First-principles data

Si2GeO6 in C2, monoclinic / PBE / energy of mixing from SiO2 and GeO2 in the P3221 structure: 11.64 meV/atom